formula, space group, case, functional, remark, result
Ga4AlBN4Bi2, Cm, -, optB88-vdW, -, formation energy -0.1 eV/atom
MgScGa(10-10) slab, "P6₃/mmc, #194", 12.3 Å slab, HSE06, -, theoretical band gap 0.0 eV
Mg₃PdCu, "Cmcm, #63", -, HSE06, -, density of states within about 0.2 eV of the Fermi level 0.294 states/eV per atom
Hf2Ni4ZnGa, -, "(10-10) film, about 10 Å thick, with Pt for the outermost Ni", LDA, -, work function 4.2 eV
Y₈As₃Te₄Se, "R-3m, #166", "neutral Te monovacancy (site 2 of 2), 32 atoms per supercell", HSE06, -, density of states within about 0.4 eV of the Fermi level 0.348 states/eV per atom
chalcopyrite AgInSe2, I-42d, "(110) surface, 10.7 Å film", WC, doubtful: it includes the strain energy of another functional's geometry, surface energy 0.3 J/m2
PbSnTe₂(11-20) slab, "R-3m, #166", 9.0 Å slab, PBEsol, -, ionization potential 4.5 eV
RhCo₂NiAl₄(10-10) slab, "R-3m, #166", 4.7 Å slab, HSE06, -, theoretical band gap 0.0 eV
Sc₂Co₂Si(010) slab, "C2/c, #15", 10.0 Å slab, r2SCAN, -, surface energy 1.8 J/m2
LiCN₄H₂O, "P-1, #2", "ultrathin sheet, layer number N = 1", HSE12, -, electron affinity 0.7 eV
Ca2ScMoO6, C2/m, -, HISS, -, largest spin moment on one atom 0.628 μB
HfZr₂S₃Se₃, "Cm, #8", "ultrathin sheet, layer number N = 1", HSE06+D3(BJ), -, theoretical smallest direct gap 1.625 eV
HfTi₄S₄Se₆, "P3m1, #156", -, r²SCAN-L, doubtful: it includes the strain energy of another functional's geometry, formation energy -1.4 eV/atom
ordered HfSe₁.₅Te₀.₅, "P3m1, #156", -, r²SCAN+D3(BJ), -, lattice constant a 3.799 Å; lattice constant c 25.49 Å
Au₄Ag, "C2/m, #12", -, r2SCAN, -, lattice constant a 9.152 Å; lattice constant b 4.130 Å; lattice constant c 6.451 Å; density 17.02 g/cm³; mean distance to the nearest neighbour 2.899 Å; β of the conventional cell 134.2 °
Sr₂Ni₃, "P-3m1, #164", -, PBEsol, -, bulk modulus 41 GPa